Calculated properties

[r2SCAN meta-GGA] Sc3CoGe3 (C2/m, #12): electron occupation of the 4p subshell per germanium atom = 3.2, centre of gravity of the occupied Ge 4p states with respect to the Fermi energy = -3.06 eV
[r²SCAN+rVV10] Y3GaS (Cmcm, #63): electron occupation of the 4d subshell per yttrium atom = 2.0, centre of gravity of the occupied Y 4d states with respect to the Fermi energy = -2.09 eV, electron occupation of the 4s subshell per gallium atom = 1.2, centre of gravity of the occupied Ga 4s states with respect to the Fermi energy = -6.11 eV, electron occupation of the 4p subshell per gallium atom = 2.6, centre of gravity of the occupied Ga 4p states with respect to the Fermi energy = -1.52 eV